Formula; Symmetry; Case; Theory; Density of states N(E) averaged over approximately EF ± 0.4 eV [states/eV per atom]
YRuGa3; Pm-3m; indium substituting for gallium (10-fold site), 1/18 substitution; hybrid DFT (HSE06); 0.327